Computed values

- glassy LaAlO3, reaction La-O + CH3OH → La-OCH3 + H-O of one molecule with one La-O bond, one typical site: 2.33 Å bond, attacked La with 7 O neighbors, leaving O with 1 Al and 2 La neighbors, angles to the bond 98° and 131°: transition-state theory on r²SCAN+rVV10 (remark: not checked against measurements; a learned potential made the glass; other bonds change too; the search is unsure in glasses with a metal; the attacked bond doesn't fully break; includes a lasting rearrangement of the glass; a higher saddle may lie on the way; no tunnelling or back reaction) base-10 logarithm of the per-bond reaction rate in s⁻¹ under equilibrium with the gas phase (p = 1 bar, T = 400 °C) -11.1, base-10 logarithm of the per-bond reaction rate in s⁻¹ under equilibrium with the gas phase (p = 1 bar, T = 900 °C) -5.2
- amorphous In-Ga-Zn oxide (In:Ga:Zn = 2:2:1), O atom (neighbours Ga at 1.94 Å (which has 5 O), In at 2.05 Å (4 O), In at 2.17 Å (6 O), In at 2.34 Å (6 O)), defect-free, quenched sample 7, 1 eV broadening, energy scale calibrated to ZnO's measured peak: r²SCAN with half a core hole (remark: such values missed their lab check; a learned potential made the glass) rising-edge energy at 0.25 Mb in the O K-edge absorption spectrum 531.69 eV, spectral centroid E_c of the oxygen K-edge absorption in the range 528 to 548 eV 538.70 eV, photon energy of the 1st of 2 absorption maxima at the oxygen K edge 534.1 eV, E_peak (O K-edge XAS, 2nd of 2 peaks) 539.2 eV